DFT results

V3SnO9 (Cc, #9) was studied in r2SCAN+U, where its compression modulus equals 40 GPa. Within PBEsol, with HSE06's band energies, NdCdAsO (P4/nmm) is found to have an acoustic-phonon resistivity share ρ_ac/ρ for electrons (nearest 5%) of 0.00 %, an electron transport lifetime τ_tr of 37 fs, an electron mobility along the highest-mobility axis (full matrix elements) of 290 cm²/(V s), a magnitude of the Seebeck coefficient at an electron concentration of 10¹⁸ cm⁻³ in that model of 280 μV K⁻¹, a m*_DOS (electrons, HSE06 bands) of 0.24 m_0 and a μ_e ⊥ c (tetragonal, trigonal or hexagonal) of 290 cm²/(V s). InSCl (P21/c) (temperature: 300) was studied in HSE06+D3, where its κ_L along the highest-κ_L direction (BTE, HSE06, 300 K) equals 1.44 W m-1 K-1, its orientation-averaged phonon thermal conductivity at 300 K excluding phonon-isotope scattering (BTE with the HSE06 hybrid functional) equals 0.97 W m-1 K-1, its four-phonon scattering fraction for heat-carrying phonons at 300 K (BTE, HSE06) equals 34.0 %, its MFP below which phonons contribute 50% of κ_lat at 300 K (HSE06, BTE) equals 7.8 nm, its lattice thermal conductivity along the a axis at 300 K from the Boltzmann transport equation with HSE06 equals 0.60 W m-1 K-1 and its κ_lat along the b axis at 300 K from the phonon Boltzmann equation in HSE06 equals 1.44 W m-1 K-1. GdAl2 (Fd-3m) was studied in r²SCAN, where its shear modulus G equals 69 GPa and its Young's modulus equals 161 GPa.